Crystal; Space group; Theory; Calculated E_g^dir [eV]
Ba₂PBr; #166; HSE06; 1.88